HSE06 predicts that the (11-20) surface of Pb2CdSeTe2 (P3m1) (4.4 Å film) has a calculated smallest direct gap of 2.041 eV.